DFT results

When a neutral Nb vacancy in NbMoN in P3m1 (27-atom cell, from the pure elements) is calculated with PET-OMAD-S (machine-learned potential), the formation enthalpy is 2.10 eV. We ran r2SCAN+D3(BJ)-ATM on a neutral Sc-on-Cu antisite in ScHfCuGa in F-43m (32-atom cell, from the pure elements) (remark: doubtful: it includes the strain energy of another functional's geometry) and found that its formation enthalpy is 0.65 eV. We ran rVV10 on the Zr_Ti (q = 0) defect in monoclinic Te4TiZr in #10 (vs. pure elements, 24 atoms/cell) and found that its formation enthalpy is -0.60 eV. When the Li_i (q = 0) defect in trigonal Pt2Se10Sn2Ti in #156 (vs. pure elements, 45 atoms/cell) is calculated with SOGGA (remark: doubtful: it includes the strain energy of another functional's geometry), the formation enthalpy is -1.61 eV. When the V_Lu (q = 0) defect in C15 LuRh2 (Lu-rich environment, 24 atoms per supercell) is calculated with PBEsol, the formation enthalpy is 3.47 eV. When the V_Ga (q = 0) defect in monoclinic As4Ga2Sr3 in #15 (vs. pure elements, 36 atoms/cell) is calculated with PET-OMat-S (machine-learned potential), the formation enthalpy is 2.45 eV. When the Pt_Ge (q = 0) defect (site 2 of 3) in tetragonal Ca2Ge4NbPt3 in #115 (vs. pure elements, 30 atoms/cell) is calculated with r²SCAN, the formation enthalpy is 0.48 eV. When a neutral Ca-on-Ni antisite (site 2 of 4) in Ca3YNi8 in Cm (36-atom cell, from the pure elements) is calculated with HSE06 (remark: doubtful: it includes the strain energy of another functional's geometry), the formation enthalpy is 2.30 eV.